HSE run on RbRuS2O8 (C2/m) finished: calculated minimum direct band gap = 2.41 eV
HSE run on PtPdNi2Te6 (R3) finished: magnitude of the largest Ni magnetic moment within atomic spheres = 1.08 μB